r2SCAN meta-GGA predicts that Li5IrZn2 [R-3m] has a modulus of elasticity in shear of 16 GPa and a Young's modulus (Y) of 43 GPa.

r2SCAN meta-GGA gives Th<sub>2</sub>C<sub>2</sub>As [C2/c] a modulus of elasticity in shear of 53 GPa and a Young's modulus (Y) of 136 GPa.

r2SCAN meta-GGA predicts that Cu4MnS4 [P-43m] has a modulus of elasticity in shear of 26 GPa and a Young's modulus (Y) of 69 GPa.

r2SCAN meta-GGA gives LaCoSi<sub>3</sub> [I4mm] a modulus of elasticity in shear of 75 GPa and a Young's modulus (Y) of 187 GPa.